Simulation summary

- VO3 in C2/m, (100) surface, ending in VO2 over O, from the bulk band edges: hybrid DFT (HSE06) electron affinity 6.27 eV